Calculations on ordered Sn0.75Si0.25C in P-43m with SevenNet-l3i5 (machine-learned potential) (remark: without LO-TO splitting) yield a highest phonon wavenumber at q = 0 (without LO–TO splitting) of 660 cm⁻¹.
With PBE+D3(BJ)-ATM, we obtain for Ag3NbSe4 in P-43m (remark: without LO-TO splitting) a highest phonon wavenumber at q = 0 (without LO–TO splitting) of 273 cm⁻¹.
With PET-OMat-S+D3(BJ) (machine-learned potential), we obtain for GeTi3O8 in P312 (-4.5% uniaxial strain along [0001]) (remark: without LO-TO splitting) a highest phonon wavenumber at q = 0 (without LO–TO splitting) of 1046 cm⁻¹.
Calculations on a nanosheet of ordered PbS0.5Se0.5 (-2% in-plane uniaxial strain perpendicular to the shortest lattice vector) with DFT-PBE (remark: without LO-TO splitting) yield a highest phonon wavenumber at q = 0 (without LO–TO splitting) of 235 cm⁻¹.
Calculations on InBPSb in P3m1 with PET-OMat-S (machine-learned potential) (remark: without LO-TO splitting) yield a highest phonon wavenumber at q = 0 (without LO–TO splitting) of 757 cm⁻¹.
Calculations on B1 hafnium(IV) carbide with WC (remark: without LO-TO splitting) yield a highest phonon wavenumber at q = 0 (without LO–TO splitting) of 451 cm⁻¹.
Calculations on L12 MgAg3 in Pm-3m (biaxially strained by +1.5% in the (001) plane) with MACE-MPA-0 (machine-learned potential) (remark: without LO-TO splitting) yield a highest phonon wavenumber at q = 0 (without LO–TO splitting) of 196 cm⁻¹.
Calculations on LiSnSb in Cmc2_1 with PET-OMAD-S (machine-learned potential) (remark: without LO-TO splitting) yield a highest phonon wavenumber at q = 0 (without LO–TO splitting) of 244 cm⁻¹.
With SevenNet-l3i5 (machine-learned potential), we obtain for Ni4GeSi3 in R3 (remark: without LO-TO splitting) a highest phonon wavenumber at q = 0 (without LO–TO splitting) of 354 cm⁻¹.
Calculations on Sr3SiS in P3m1 with MACE-MPA-0 (machine-learned potential) (remark: without LO-TO splitting) yield a highest phonon wavenumber at q = 0 (without LO–TO splitting) of 225 cm⁻¹.
With DFT-PBE, we obtain for NaGdO2 in I4_1/amd (biaxially strained by +2% in the (001) plane) (remark: without LO-TO splitting) a highest phonon wavenumber at q = 0 (without LO–TO splitting) of 402 cm⁻¹.
With DFT-r2SCAN, we obtain for Ba3BPO3 in P63/mmc (remark: without LO-TO splitting) a highest phonon wavenumber at q = 0 (without LO–TO splitting) of 1202 cm⁻¹.